Computed values

crystal & space group & system & functional & closest manganese–phosphorus distance, charge state 0 [Å] & displacement of Mn from the lattice site in charge state 0 [Å] & closest manganese–phosphorus distance, charge state -1 [Å] & displacement of Mn from the lattice site in charge state -1 [Å] \\
\hline
tetragonal ordered In₀.₅Al₀.₅P & P4̄m2, no. 115 & Mn_In center & hybrid DFT (HSE06) & 2.43 & 0.01 & 2.47 & 0.01 \\